Crystal  Space group  System  Functional  Remark  Result  measured
reaction Ir(EtCp)(cod)(g) + 81/2 O3(g) → Ir(s) + 15 CO2(g) + 81/2 O2(g) + 21/2 H2O(g)  -  cod: 1,5-cyclooctadiene  RPBE//rev-vdW-DF2  this method missed its lab check, putting depositions too far uphill  electronic contribution to the reaction energy -142.95 eV; Gibbs free energy of reaction at 200 °C and 1 bar partial pressure of each gas -159.55 eV; Gibbs free energy of reaction at 300 °C and 1 bar partial pressure of each gas -163.14 eV; Gibbs free energy of reaction at 400 °C and 1 bar partial pressure of each gas -166.65 eV  -
gaseous SbFCl  -  name: chlorofluoroantimony  r2SCAN-D4//ωB97X-D3(BJ)  not checked against measurements  vertical ionisation energy (VIE) 8.56 eV; ionization energy (adiabatic) 8.49 eV; VEA 1.31 eV  -
atomic N adsorbed on Si(111), with one CH3 on each top Si atom  -  coverage 0.87 per nm²  r2SCAN+rVV10  a bond of the surface opens; some Bader basins are ill defined  net atoms-in-molecules (Bader) charge on the adsorbate -2.45 e  -
CuZn  Pm$\bar{3}$m, no. 221  antiphase domain boundary on (112), rigid-body shift (1/2)[11$\bar{1}$]  LDA on r2SCAN geometries  the same calculation in r2SCAN missed its lab check  planar fault energy 127 mJ/m²  -
amorphous form of Ga$_2$O$_3$  -  O atom (bonded to 3 Ga; 3.04 Å from the defect) at an O vacancy holding one H (charge +1; as H on metal; the missing O was bonded to 3 Ga; nearest metals Ga at 1.8 Å, Ga at 1.8 Å, Ga at 2.6 Å, Ga at 3.1 Å and Ga at 3.4 Å)  LAK on r2SCAN geometries  such values missed their lab check; a learned potential made the glass  ¹⁷O quadrupole coupling constant (C_Q) 5.87 MHz  -
AlMe3 adsorbed on bare monoclinic WO3(001)  -  coverage 0.92 per nm², intact  r2SCAN+rVV10  not checked against measurements; the gap nearly closes, so it's sensitive to the cell and method; counts from the monomer, though the vapour can be largely dimers; at best metastable, as a reacted form is lower in r2SCAN+rVV10  electronic adsorption energy ΔE$_{ads}$, exothermic negative -1.28 eV  -
rutile GeO$_2$  -  -  DFT-LDA  this method missed its lab check  theoretical band gap E$_g$ 1.94 eV  band gap 4.68 eV (rutile)
α-quartz SiO$_2$  -  hydrogen–phosphorus defect pair (H$_\text{i}$–P$_\text{Si}$), charge +1, spin 1/2, about C1 symmetry, nucleus: O with 2 Si at 1.62 Å, 3.22 Å from the atom with the most spin  PBEsol on HSE06 geometries  this charge is never the stable one  isotropic part of the ¹⁷O hyperfine tensor -8.37 MHz; b(¹⁷O) in A∥ = a + 2b -2.09 MHz; ¹⁷O NQCC -4.98 MHz; spin density integrated over the atom's Voronoi cell 0.020 electrons  -
the gas-phase dissociative ionization e⁻ + O2 → O⁺ + O + 2 e⁻  -  parent molecule: oxygen  r2SCAN-D4//ωB97X-D3(BJ)  not checked against measurements  thermochemical threshold at 0 K 19.19 eV  -
clean W(110) surface  -  reaction Ru(cymene)(chd) → RuC16H20* + H* + H* (in which further bonds part too; Ru(cymene)(chd) = (1,3-cyclohexadiene)(p-cymene)ruthenium), 1.13 nm² surface unit cell  r2SCAN+rVV10  this method missed its lab check on barriers; crowded by its periodic images; from a constrained structure, not a true saddle; the adsorbed molecule has a nearly broken bond  activation energy from the adsorbed state 0.84 eV  -
a-InGaZnO (In:Ga:Zn = 3:2:1)  -  O atom (bonded to 3 In at 2.00 to 2.16 Å) (the higher in coupling of 2 such), quenched, defect-free, sample ID 1  r2SCAN meta-GGA  such values missed their lab check; a learned potential made the glass  ¹⁷O quadrupole coupling constant (C_Q) 5.28 MHz; asymmetry parameter of the nuclear quadrupole interaction 0.13  -
clean (100)-oriented TiN surface  -  reaction MoCl5 → MoCl4* + Cl* at a full inhibitor layer of butylphosphonic acid (bound by BuPO3H2 → PC4H10O3* + ½ H2; 5.6 per nm²), at a gas pressure of 10 Pa, in a 1.78 nm² simulation cell  transition-state theory on r2SCAN+rVV10  not checked against measurements; a surface atom is drawn up, over an unknown barrier; from a constrained structure, not a true saddle; with estimated vibrations  log10 of the reactive sticking coefficient at 400 °C -38.8  -
the gas-phase reaction AlH2(OSiMe3) → AlH2 + OSiMe3  -  -  a collision-limit estimate on ωB97M(2)//PBE0-D3(BJ)  not checked against measurements  upper-bound log10 k(p→∞) at 200 °C, with k in s⁻¹ -44.8; upper-bound log10 k(p→∞) at 300 °C, with k in s⁻¹ -33.9; upper-bound log10 k(p→∞) at 400 °C, with k in s⁻¹ -26.2  -
vacuum-separated HfO$_2$ (001) slab containing 6 cation layers and constructed from the monoclinic structure (space group P21/c)  -  O-to-N exchange at 3:2, 1× per face per 26 Å² cell  one-shot HSE06 on r2SCAN+rVV10 orbitals and geometries  not checked against measurements  E$_{surf}$ (mean of both faces, relative to the crystal and free NH3 and H2O at 0 K) 4.65 J m⁻²; E$_{rel}$ w.r.t. bulk monoclinic P21/c, NH$_3$(g) and H$_2$O(g) at 0 K 1276.0 meV per cation; energy of the substituted film plus released H$_2$O minus that of the bare film plus consumed NH$_3$, per 3 O replaced by 2 N 4.996 eV; ionisation energy minus that of the adsorbate-free film (taken from the bulk valence band edge, mean of both sides) 0.31 eV  -
melt-quenched amorphous InGaZnO$_4$ (quench rate 270 K/ps)  -  Zn atom (bonded to 4 O at 1.88 to 2.07 Å), quenched, defect-free, sample ID 4  r2SCAN meta-GGA  such values missed their lab check; a learned potential made the glass  C_Q(⁶⁷Zn) -25.4 MHz; asymmetry parameter of the nuclear quadrupole interaction 0.34  -
amorphous Ga-Zn oxide (Ga:Zn = 2:1)  -  O atom (bonded to 3 Ga at 1.85 to 2.07 Å), defect-free, quenched sample 2  r2SCAN meta-GGA  such values missed their lab check; a learned potential made the glass  ¹⁷O quadrupole coupling constant (C_Q) 3.89 MHz; asymmetry parameter of the nuclear quadrupole interaction 0.51  -
a-Al$_2$O$_3$ (7.2 OH/nm²)  -  reaction AlMe3 → AlMe2* + Me* (AlMe3 = trimethylaluminium) at a full inhibitor layer of (dimethylamino)trimethylsilane (bound by SiMe3(NMe2) + H* → SiC3H9* + C2H7N; 2.7 per nm²), at a gas pressure of 10 Pa, in a 1.11 nm² simulation cell  transition-state theory on ωB97M-V//r2SCAN+rVV10  not checked against measurements; a higher saddle may lie on the way; no saddle was found; one patch of a glass that a learned potential made; the product can fall back, so it assumes a further step that takes 1 s; the products lie above the transition state; the slab has a lower form; with estimated vibrations  log10 of the site-normalized net reaction rate in s⁻¹ at 150 °C, with competing channels neglected -15.7; log10 of the site-normalized net reaction rate in s⁻¹ at 250 °C, with competing channels neglected -15.7; log10 of the site-normalized net reaction rate in s⁻¹ at 350 °C, with competing channels neglected -15.7  -
scission of surface-bound Mo(C$_2$H$_4$)F$_4$ into surface-bound MoF$_4$ and C$_2$H$_4$ on Mo(110)  -  -  RPBE//rev-vdW-DF2  the saddle has no imaginary mode on a rigid slab  E$_a$ from the adsorbed reactant 0.88 eV  -
clean Ru(0001) surface  -  reaction RuO4 → RuO3* + O* at a full inhibitor layer of butanal (bound by butanal → C4H7O* + ½ H2; 3.8 per nm²), at a gas pressure of 10 Pa, in a 1.57 nm² simulation cell  transition-state theory on rev-vdW-DF2//r2SCAN+rVV10  not checked against measurements; from a constrained structure, not a true saddle; the inhibitors move aside, over an unknown barrier; the rate leaves out the wait in a deeper state, so may be far too fast; the top may be a constrained point on the way into the layer; with estimated vibrations  log10 of the reverse rate constant in s⁻¹ at 250 °C -14.5; log10 of the reactive sticking coefficient at 250 °C -2.4  -
H-terminated Si$_{0.5}$Ge$_{0.5}$(100)-(2×1) (one H per dimer atom)  -  surface Si atom (bonded to H and Si, and to 2 O of the adsorbate; 0.4 Å above the adsorbate-free surface's top heavy atom) beside reacted O3 (split into O (on Si) and O2 (on Ge and Si)), surface coverage 0.82 nm⁻²  PBEsol ΔSCF on r2SCAN+rVV10 geometries  one random arrangement of the alloy; other products may be lower  Si 2p3/2 BE (vs. E$_{vac}$ of the adsorbate-free surface, one-point calibration to experiment) 105.68 eV; Si 2p3/2 chemical shift referenced to the substrate's own Si 2p3/2 line 1.60 eV  -
hydrogen-passivated (2×1) reconstruction of the silicon (001) surface, outside the reaction site  -  reaction B2H6(g) → BH3* + BH3(g) (dissociative adsorption; one BH3 stays on the C atom) at the two atoms of one dimer (bare Si and bare C), surface cell area 2.36 nm²  r2SCAN+rVV10  other bonds change too  length of the newly formed B-C bond in the product 1.62 Å  -
Ag  Fm$\bar{3}$m, no. 225  coherent (111) twin boundary, 3% compressive strain normal to the plane, including the work done against the constant normal stress  RPBE on r2SCAN geometries  not checked against measurements  planar fault energy 13.0 mJ/m²  -
isolated system of one neutral indium atom and one neutral thallium atom  -  collision: head-on, energy: CM frame, electronic state: lowest found  scalar-relativistic Hartree-Fock  not checked against measurements; lacks spin-orbit coupling, which matters here  distance of closest approach at 1 eV 2.343 Å; distance of closest approach at 3 eV 2.128 Å; distance of closest approach at 10 eV 1.849 Å; distance of closest approach at 30 eV 1.581 Å; distance of closest approach at 100 eV 1.293 Å  -
isolated system of one neutral rubidium atom and one neutral yttrium atom  -  ΔE = E$_{pair}$ − ΣE_atom, lowest electronic state identified  scalar-relativistic ωB97M-V  not checked against measurements  two-body interaction energy at 0.3 Å separation 9114.4 eV; two-body interaction energy at 0.35 Å separation 6091.5 eV; two-body interaction energy at 0.4 Å separation 4247.6 eV; two-body interaction energy at 0.45 Å separation 3098.7 eV; two-body interaction energy at 0.5 Å separation 2261.5 eV; two-body interaction energy at 0.6 Å separation 1218.9 eV  -